Task: estimate the r²SCAN result for the (-211) twin boundary of monoclinic ZrO2 (remark: from thin grains and few k-points, so it can be tenths of an eV off; the two grains' band edges are offset, which narrows the gap; a lower structure may exist).
Answer: highest occupied level relative to the bulk valence band maximum 0.03 eV and lowest empty level relative to the bulk conduction band minimum 0.08 eV

Q: What does PBEsol give for the Σ13 (320)[001] symmetric tilt grain boundary in diamond-cubic Si (remark: from thin grains and few k-points, so it can be tenths of an eV off)?
A: The highest occupied level relative to the bulk valence band maximum is 0.03 eV and the lowest empty level relative to the bulk conduction band minimum is 0.06 eV.

Q: What does r²SCAN give for the (-211) twin boundary of monoclinic HfO2 (remark: from thin grains and few k-points, so it can be tenths of an eV off; the two grains' band edges are offset, which narrows the gap)?
A: The highest occupied level relative to the bulk valence band maximum is 0.18 eV and the lowest empty level relative to the bulk conduction band minimum is 0.15 eV.

Q: What does PBEsol give for the Σ9 (111)/(-1-15)[1-10] asymmetric tilt grain boundary in rock-salt MgO (remark: from thin grains and few k-points, so it can be tenths of an eV off; the two grains' band edges are offset, which narrows the gap)?
A: The highest occupied level relative to the bulk valence band maximum is 0.18 eV and the lowest empty level relative to the bulk conduction band minimum is -1.10 eV.

Q: What does r²SCAN give for the Σ17 (530)[001] symmetric tilt grain boundary in diamond-cubic C (remark: from thin grains and few k-points, so it can be tenths of an eV off)?
A: The highest occupied level relative to the bulk valence band maximum is -0.17 eV and the lowest empty level relative to the bulk conduction band minimum is -0.69 eV.

Task: estimate the r²SCAN result for the Σ11 (113)[1-10] symmetric tilt grain boundary in diamond-cubic Ge (remark: from thin grains and few k-points, so it can be tenths of an eV off).
Answer: highest occupied level relative to the bulk valence band maximum -0.14 eV and lowest empty level relative to the bulk conduction band minimum -0.03 eV

Task: estimate the PBEsol result for the [010](102) symmetrical tilt boundary in rutile-type TiO2 (remark: from thin grains and few k-points, so it can be tenths of an eV off; may depend on the cell's size).
Answer: highest occupied level relative to the bulk valence band maximum -0.08 eV and lowest empty level relative to the bulk conduction band minimum 0.10 eV

Q: What does r²SCAN give for the (10-14) twin boundary in corundum Al2O3 (remark: from thin grains and few k-points, so it can be tenths of an eV off; the two grains' band edges are offset, which narrows the gap)?
A: The highest occupied level relative to the bulk valence band maximum is 0.12 eV and the lowest empty level relative to the bulk conduction band minimum is -0.76 eV.

Q: What does PBEsol give for the (100) twin boundary in β-Ga2O3 (remark: from thin grains and few k-points, so it can be tenths of an eV off)?
A: The highest occupied level relative to the bulk valence band maximum is 0.00 eV and the lowest empty level relative to the bulk conduction band minimum is 0.02 eV.